DFT results

| compound | symmetry | case | theory | median free path of the heat carriers [nm] | v_median of heat-carrying phonons [km/s] | median lifetime of heat-carrying phonons [ps] |
|---|---|---|---|---|---|---|
| β-YF3-type GdF3 | - | at T = 300 K | r2SCAN | 19 | 2.7 | 6.6 |
| As2P | C2/m, no. 12 | at T = 300 K | r2SCAN+rVV10 | 68 | 2.3 | 25 |
| MnH2P2O7 | C2/c | at 300 K | r2SCAN+U | 18 | 2.9 | 5.3 |
| Sc2Se2S | Immm, no. 71 | at T = 300 K | r2SCAN | 35 | 2.8 | 12 |
| ordered Hf0.5Ti0.5O2 | P2/c, no. 13 | at T = 600 K | r2SCAN | 4.2 | 3.0 | 1.6 |
| MnPSe3 | C2/m, no. 12 | at T = 300 K | r2SCAN+rVV10 | 48 | 2.2 | 19 |
| indium selenide In2Se5 | I4/m, no. 87 | at T = 300 K | r2SCAN+rVV10 | 44 | 1.7 | 22 |
| Cu(AsF6)2 | P-1, no. 2 | at T = 300 K | r2SCAN+rVV10 | 8.1 | 1.9 | 3.8 |